Computed values

Mn3Ga2Si3O12 (Ia-3d, cubic); r²SCAN+U; modulus of elasticity in shear 79 GPa; Young's modulus E 206 GPa
YIrSi (P213, cubic); r2SCAN meta-GGA; root-mean-square band velocity at EF 5.06 10⁵ m/s; plasma frequency along the a axis 2.81 eV; unscreened plasma frequency along b 2.81 eV; ħω_p,c 2.81 eV
Pr2Pt3 (Cmce), (010) surface; r2SCAN meta-GGA; E_surf 1.1 J m⁻²
TiGa2Al (P4/mmm, tetragonal); r2SCAN meta-GGA; modulus of elasticity in shear 52 GPa; Young's modulus E 134 GPa